NbO2Br (Pnma) / an independent-particle absorption spectrum (r²SCAN+rVV10, shifted to HSE06's gap) / calculated height of the onset of absorption above the band gap 0.26 eV / birefringence at 589 nm 0.077 / refractive index at 589 nm 2.43
NbZrO₃N (P2₁/c), gap: G0W0, wavelength: 589, thickness: 500 / an independent-particle absorption spectrum (r²SCAN, shifted to G0W0's gap) / calculated height of the onset of absorption above the band gap 0.06 eV / refractive index at 589 nm 2.66 / birefringence at 589 nm 0.199
TiSi39C40 (Pm), gap: HSE06, wavelength: 589, thickness: 500 / an independent-particle absorption spectrum (r²SCAN, shifted to HSE06's gap) / calculated height of the onset of absorption above the band gap 0.64 eV / refractive index at 589 nm 2.63 / birefringence at 589 nm 0.048
MgAgLiGeTe₄ (I4̄), gap: HSE06, wavelength: 248, thickness: 500 / an independent-particle absorption spectrum (r²SCAN, shifted to HSE06's gap) / calculated height of the onset of absorption above the band gap 0.21 eV / refractive index at 248 nm 2.72 / birefringence at 248 nm 0.548
Ca₂InO₄H₃ (R3m), gap: HSE06, wavelength: 589, thickness: 500 / an independent-particle absorption spectrum (r²SCAN, shifted to HSE06's gap) / calculated height of the onset of absorption above the band gap 0.56 eV / refractive index at 589 nm 3.88 / birefringence at 589 nm 2.661
Tl4CdNb2O8 (C2) / an independent-particle absorption spectrum (r²SCAN, shifted to HSE06's gap) / calculated height of the onset of absorption above the band gap 0.11 eV / birefringence at 589 nm 0.142 / refractive index at 589 nm 2.16
CuNa₅Sb₂ (Pmma) / an independent-particle absorption spectrum (r²SCAN, shifted to HSE06's gap) / calculated height of the onset of absorption above the band gap 0.13 eV / birefringence at 589 nm 0.651 / refractive index at 589 nm 3.64
LiSiB₆ (Cmce), gap: HSE06, wavelength: 350, thickness: 500 / an independent-particle absorption spectrum (r²SCAN+rVV10, shifted to HSE06's gap) / calculated height of the onset of absorption above the band gap 0.54 eV / refractive index at 350 nm 3.30 / birefringence at 350 nm 0.135
Rb₂Te₂ (Pbam) / an independent-particle absorption spectrum (r²SCAN+rVV10, shifted to HSE06's gap) / calculated height of the onset of absorption above the band gap 0.39 eV / birefringence at 589 nm 0.772 / refractive index at 589 nm 2.47
Zr₂SrBaSeS₅ (P2₁/m), gap: own, wavelength: 1550, thickness: 500 / r2SCAN meta-GGA / calculated height of the onset of absorption above the band gap 0.95 eV / calculated Kane energy of the transition across the least direct gap 0.00 eV / refractive index at 1550 nm 2.66 / birefringence at 1550 nm 0.197
GeS₂ (P4₂/nmc) / an independent-particle absorption spectrum (r²SCAN+D4, shifted to HSE06's gap) / calculated height of the onset of absorption above the band gap 0.35 eV / birefringence at 589 nm 0.005 / refractive index at 589 nm 2.52 [lab value: GeS2 (amorphous): refractive index = 2.2 (at 589 nm)]
TiMgRb₃Br₉ (P6₃) / an independent-particle absorption spectrum (r²SCAN, shifted to HSE06's gap) / calculated height of the onset of absorption above the band gap 0.12 eV / birefringence at 589 nm 0.011 / refractive index at 589 nm 2.02